Calculated properties

Crystal  Space group  Case  Functional  Remark  Result
4H-SiC  -  oxygen in an interstitial position paired with aluminum on the silicon site (O_i–Al_Si), 4H polytype, charge 0, spin 1/2, on the quasi-cubic site of Si, about Cs symmetry, nucleus: C with 3 Si at 1.86 to 1.88 Å and 1 Al at 1.97 Å, 3.07 Å from the atom with the most spin  HSE  -  isotropic ¹³C hyperfine coupling a 30.9 MHz; axial ¹³C hyperfine coupling b (A∥ = a + 2b) 5.26 MHz; net spin on the atom (in its Voronoi cell) 0.052 electrons; net s spin on the atom (in its PAW sphere) 0.005 electrons; net p spin on the atom (in its PAW sphere) 0.028 electrons
Al_2 on clean tetragonal W2N(001) (β-Mo2N structure)  -  lowest total energy among the structures sampled, no cluster-surface reaction  GGA-PBEsol  the same calculation in r2SCAN+rVV10 missed its lab check; the surface is metastable, as it has a lower form  binding energy per atom against isolated adatoms (positive if bound) -0.12 eV; energy to detach one atom as an isolated adatom -0.25 eV; energy per atom relative to the bulk metal -0.57 eV; binding energy per atom against free atoms (positive if bound) 4.38 eV
the gas-phase reaction GaH2(NiPr2) → GaH + HNiPr2  -  -  transition-state theory on PBE0-D3(BJ)  not checked against measurements  log10 of the high-pressure rate constant in s⁻¹ (200 °C) -12.3; log10 of the high-pressure rate constant in s⁻¹ (300 °C) -7.8; log10 of the high-pressure rate constant in s⁻¹ (400 °C) -4.6
N_O in amorphous Ga-Zn oxide (Ga:Zn = 1:5)  -  parent site O, CN = 4: Ga (1.87 Å), Zn (2.02, 2.03, 2.12 Å)  r²SCAN  a learned potential made the glass; not checked against measurements, and a related check on crystals missed; one site in one model  reaction energy of filling the O vacancy (negative if favourable) (from ½N2, charge 0 when empty and -1 when filled, Fermi level at the conduction band minimum) -0.12 eV; reaction energy of filling the O vacancy (negative if favourable) (from ½N2, charge +2 when empty and -1 when filled, Fermi level at the conduction band minimum) 0.25 eV
solid Ga(dmap)2Cl  -  P-1 molecular crystal with 2 formula units in the primitive unit cell  r²SCAN+rVV10//rev-vdW-DF2  the same calculation in rev-vdW-DF2 missed its lab check on differences between like compounds  static sublimation energy (no vibrations) 120.4 kJ/mol; sublimation enthalpy at 298 K 115.9 kJ/mol
gas-phase reaction Mo(C6H6)2 → Mo(C6H6) + C6H6  -  -  PBE0-D3(BJ)  -  Mo-C distance to the leaving ligand in the reactant 2.266 Å; total Wiberg-Mayer bond order to the leaving ligand 2.04; Bader charge on the leaving ligand in the reactant -0.47 e; electronic dissociation energy to unrelaxed fragments 386 kJ/mol
NO adsorbed on Si-terminated tetragonal WSi2(112)  -  cell cross-section 1.24 nm^2  optB88-vdW//rev-vdW-DF2  not checked against measurements; the surface itself rearranges; at best metastable in rev-vdW-DF2  mean adsorption energy per adsorbate (negative if bound) (6.4 per nm²) -2.72 eV; mean adsorption energy per adsorbate (negative if bound) (7.2 per nm²) -2.64 eV; mean adsorption energy per adsorbate (negative if bound) (9.6 per nm²) -2.24 eV
β-Si3N4  P63/m  phosphorus on the silicon site (P_Si), charge -1, atom: N with 2 Si at 1.62 Å, 1.8 Å from the defect  r²SCAN  -  Bader charge of N (ground state) -2.21 e; change in the Bader charge of N (from the perfect crystal) 0.10 e
amorphous In-Ga-Zn-O (In:Ga:Zn = 4:2:3)  -  In atom (neighbours O at 2.15, 2.17, 2.18, 2.20, 2.22 and 2.25 Å; nearest metal Zn at 2.98 Å; 4.58 Å from the defect) at interstitial H (charge 0; as H on metal; nearest metals Zn at 1.8 Å, Ga at 2.6 Å, Zn at 2.8 Å, In at 2.8 Å and In at 3.1 Å)  HSE06 on r²SCAN geometries  a learned potential made the glass; the structure isn't a minimum in HSE06; this method's Ga and In couplings were 30 to 70% too small in two measured radicals; the isotropic part lacks core polarization; this form is never the stable one in HSE06  isotropic ¹¹⁵In hyperfine coupling 49.2 MHz; principal ¹¹⁵In hyperfine value (smallest in size) 44.0 MHz; principal ¹¹⁵In hyperfine value (middle in size) 44.5 MHz; principal ¹¹⁵In hyperfine value (largest in size) 59.1 MHz
Pca2₁ ZrO2 with 3.12% Sr on cation sites, compensated by vacancies on 1.56% of O sites  -  (001) thin film, -1% epitaxial strain, one Zr31SrO63 SQS supercell, lowest unconstrained path found for ferroelectric switching of 32 f.u.  LDA  not checked against measurements  switching barrier 29.9 meV per formula unit
nitrogen-containing SiO2 on the ±(0001) surfaces of 4H-SiC  -  added O atom (bonded to 1 C at 1.37 Å and 1 Si at 1.58 Å with an angle of 143°; 0.5 Å into the 4H-SiC from the interface at the C face (000-1) of 4H-SiC) at interstitial O (charge 0; 0.5 Å into the 4H-SiC from the interface at the C face (000-1) of 4H-SiC) in a stack  HSE06 ΔSCF  atoms' shifts narrowly missed their lab check; one small model of the interface; a lower structure may be missing; includes this model's interface dipole  core-level O 1s binding-energy shift (relative to the mean line inside the amorphous SiO2 without the defect) -0.31 eV
the gas-phase reaction AlH2I → AlHI + H  -  -  ωB97M(2)//PBE0-D3(BJ)  not checked against measurements  bond dissociation enthalpy at 298 K 346.5 kJ/mol
intermediate in the aqueous cleavage of the Si-Si bond of Si(SiH3)(OH)2-SiH3 (a cluster model of silicon) by water (helped by H3PO4)  -  3 further explicit waters, etchant at 1 mol/L, direct path with no adduct; at this point: with the bond broken and a new group on the center  B3LYP-D4/C-PCM  -  Si-Si distance (bond to the leaving group) 4.105 Å
CoCp2 adsorbed on fluorinated α-Al2O3(0001), with 15.3 bridging F per nm²  -  associative (non-dissociative) adsorption at 0.73 nm⁻²  rev-vdW-DF2//r²SCAN+rVV10  not checked against measurements  adsorption energy (negative if bound) -0.34 eV
thermal ALD of IrSi on Si-terminated IrSi(011) (axes b < a < c) from Ir(C2H4)2Cp, then SiH3N(CH3)2  -  doses: 10 Pa for 2 s then 100 Pa for 10 s, with 5 s purges  a mean-field microkinetic model on rev-vdW-DF2 (worse than guessing on published processes)  this model missed its lab check; growth from the precursor alone may be false; the model has no sink for the precursor's carbon, so any that stays limits growth; self-limited growth, off the film's composition  net Ir growth per cycle (400 °C) 5.3 atoms/nm²; net Si growth per cycle (400 °C) 8.9 atoms/nm²
an isolated pair of neutral Rb atoms  -  lowest electronic state found, the interaction energy over the bare nuclei's repulsion  scalar-relativistic r²SCAN  not checked against measurements  screening function (1.3 Å apart) 0.00473; screening function (1.4 Å apart) 0.00368; screening function (1.5 Å apart) 0.00286; screening function (1.6 Å apart) 0.00222; screening function (1.8 Å apart) 0.00134; screening function (2 Å apart) 0.000802
Si2N2O  Cmc21  Al on Si's site next to interstitial H, charge -1, spin 1/2, about C1 symmetry, nucleus: Al with 1 O at 1.71 Å and 3 N at 1.83 to 1.84 Å, part of the defect, 3.29 Å from the atom with the most spin  r²SCAN on HSE06 geometries  this charge is never the stable one; the isotropic part lacks core polarization  isotropic ²⁷Al hyperfine coupling a -1.66 MHz; axial ²⁷Al hyperfine coupling b (A∥ = a + 2b) 0.47 MHz
F replacing N in the TiN(001)/m-HfO2(010)/TiN(001) stack with 3.7 additional O per square nanometre  -  electrode plane in contact with the oxide, interface 1, first shell of 5 Ti, defect coverage 9.4×10¹³ cm⁻²  GGA-PBEsol  one site in one model  Bader charge of the F atom -0.84 e
amorphous InGaZnO4  -  O atom (of a hydroxyl; neighbours Ga at 1.92 Å (which has 4 O), Zn at 2.16 Å (5 O); H at 0.975 Å; 0.97 Å from the defect) at interstitial H (charge +1; as a hydroxyl; nearest metals Ga at 2.3 Å, Zn at 2.4 Å, Zn at 2.6 Å, In at 2.8 Å and In at 2.8 Å), 1 eV broadening, energy scale calibrated to ZnO's measured peak  r²SCAN with a full core hole  not checked against measurements; a learned potential made the glass; includes a lasting rearrangement of the glass  peak cross-section of the O K-edge absorption (1st of 2 peaks) 1.30 Mb; peak cross-section of the O K-edge absorption (2nd of 2 peaks) 0.55 Mb
one Kr atom on free-standing graphene with a six-atom hole (one ring) whose 6 rim atoms are replaced by N  -  -  transition-state theory on r²SCAN+rVV10  not checked against measurements; rough, by a factor of ten or more; no tunnelling  log10 of the rate of crossing the barrier through the sheet in s⁻¹ (per opening, from the gas at 1 bar, 25 °C) -13.9; log10 of the prefactor for crossing the barrier through the sheet in s⁻¹ (per opening, from the gas at 1 bar, 25 °C) 5.5; log10 of the rate of crossing the barrier through the sheet in s⁻¹ (per opening, from the gas at 1 bar, 400 °C) -2.9; log10 of the prefactor for crossing the barrier through the sheet in s⁻¹ (per opening, from the gas at 1 bar, 400 °C) 5.7
gas-phase dissociative electron attachment e⁻ + CuCl(NCMe) → Cu(NCMe)⁻ (as loosely held pieces) + Cl  -  NCMe: acetonitrile  r²SCAN-D4//ωB97X-D3(BJ)  not checked against measurements  thermochemical threshold energy at 0 K 4.13 eV
amorphous InZnO_x (In/Zn = 1/3)  -  O atom (bonded to 2 In and 2 Zn at 1.97 to 2.25 Å), pristine structure from quench run 2  LAK on r²SCAN geometries  such values missed their lab check; a learned potential made the glass  quadrupole coupling C_Q of ¹⁷O 1.99 MHz
Cd + Os system (two neutral atoms in free space)  -  pair energy minus the sum of the isolated-atom energies, lowest state found  scalar-relativistic LDA  not checked against measurements; lacks spin-orbit coupling, which matters here  interaction energy (1.1 Å apart) 171.2 eV; interaction energy (1.2 Å apart) 110.4 eV; interaction energy (1.3 Å apart) 71.51 eV; interaction energy (1.4 Å apart) 46.51 eV; interaction energy (1.5 Å apart) 30.24 eV; interaction energy (1.6 Å apart) 19.61 eV
amorphous HfO2 with 6.7 OH per nm²  -  inhibitor layer of trimethoxy(propyl)silane (bound by Si(nPr)(OMe)3 + H* → SiC5H13O2* + CH4O), 1.19 nm² cell  optB88-vdW//r²SCAN+rVV10  r2SCAN+rVV10 missed its lab check on layers' densities and losses; one patch of a glass that a learned potential made  reaction energy per added molecule (from 0 to 0.8 per nm²) -1.10 eV; reaction energy per added molecule (from 0.8 to 1.7 per nm²) -1.16 eV; reaction energy per added molecule (from 1.7 to 2.5 per nm²) -0.69 eV; reaction energy per added molecule (from 2.5 to 3.3 per nm²) 0.35 eV
O3≡Si• dangling bond near the SiO2/Si0.75Ge0.25(001) interface, with the Si0.75Ge0.25 pseudomorphically strained to Si  -  3.6 Å deep in a-SiO2, measured from interface 2  r²SCAN  one site in one model; one charge is only metastable; a lower electronic state wasn't relaxed; the same calculation in HSE06 missed its lab check  transition level above valence band of Si0.75Ge0.25 (0/-1) 1.24 eV
gas-phase ion-pair formation e⁻ + AlMe2(NMe2) → AlMe(NMe2)⁺ + CH3⁻ + e⁻  -  -  PBE0-D3(BJ)//ωB97X-D3(BJ)  not checked against measurements  thermochemical threshold energy at 0 K 9.82 eV
bare anatase TiO2(101)  -  reaction Ti* + CH3OH(g) → Ti(OCH3)* + H* (on O) at a top Ti atom (originally bonded to 5 O), 1.55 nm^2 surface supercell  r²SCAN+rVV10  not checked against measurements  reaction energy of the ligand's uptake -0.97 eV
interstitial Li in H-free amorphous SiOC at 9% C  -  midgap Fermi level  PBEsol on r²SCAN geometries  not checked against measurements; the glass is a bond-switching model  most stable charge state 1 e
Si(001)-(2×1):H surface, apart from the reacting sites  -  reaction GeH2(g) → GeH2* (addition to dangling bonds; the Ge atom bridges the two sites) at the two atoms of one dimer (bare Si and bare Si), periodic surface cell, 2.36 nm²  r²SCAN+rVV10  not checked against measurements  reaction energy (from the separated reactants to the product) -3.23 eV
amorphous In-Ga-Zn-O (In:Ga:Zn = 1:1:2)  -  36 Zn atoms, pristine structure from quench run 2  r²SCAN  not checked against measurements; a learned potential made the glass  standard deviation over atoms of the initial-state Zn 1s shift 0.33 eV; lowest initial-state Zn 1s binding-energy shift (relative to their mean) -0.53 eV; highest initial-state Zn 1s binding-energy shift (relative to their mean) 0.79 eV
the gas-phase dissociative ionization e⁻ + CHF2O → CHF2 + O⁺ + 2 e⁻  -  parent molecule: difluoromethoxy radical  r²SCAN-D4//ωB97X-D3(BJ)  not checked against measurements  thermochemical threshold energy at 0 K 18.00 eV
gas-phase reaction SiMe3(CH2Ph) → SiMe3 + CH2Ph  -  -  a collision-limit estimate on PBE0-D3(BJ)  not checked against measurements  log10 of an upper bound on the high-pressure rate constant in s⁻¹ (200 °C) -15.6; log10 of an upper bound on the high-pressure rate constant in s⁻¹ (300 °C) -9.4; log10 of an upper bound on the high-pressure rate constant in s⁻¹ (400 °C) -5.0